Simulation summary

Within G0W0@ωB97X-D3(BJ)//ωB97X-D3(BJ), gaseous BHBr (name: bromohydridoboron) (remark: not checked against measurements) is found to have an IE of occupied level 1, numbered from the top with degenerate levels merged of 8.7 eV, an IE of occupied level 2, numbered from the top with degenerate levels merged of 11.6 eV, an IE of occupied level 3, numbered from the top with degenerate levels merged of 12.1 eV, an IE of occupied level 4, numbered from the top with degenerate levels merged of 13.8 eV, an IE of occupied level 5, numbered from the top with degenerate levels merged of 14.1 eV and an IE of occupied level 6, numbered from the top with degenerate levels merged of 16.7 eV.